Computed values

r2SCAN+rVV10 run on LiBiS2 (R-3m), (21-34) surface finished: E_surf = 0.5 J m⁻²
r2SCAN run on Y2Ir2Al (Immm), (112) surface finished: E_surf = 1.4 J m⁻²